Calculated properties

1. ZrWSi (space group P-62m), at 3 GPa: DFT (PBEsol) volume 16.2 Å³ per atom
2. CdMnSeTe (space group R3m), +1% uniaxial strain along [0001]: DFT (PBEsol) (remark: not the ground state) magnetic moment 1.25 μB per atom
3. In3GaTeSe3 (space group Pm, No. 6), (001) plane strained biaxially by -2.25%, remaining dimensions unchanged: PBE+D3(BJ) electron effective mass 0.08 electron masses
4. stannite-type CuZn2GaS4, -1.5% strain applied along the [001] axis: SCAN calculated smallest direct gap 1.751 eV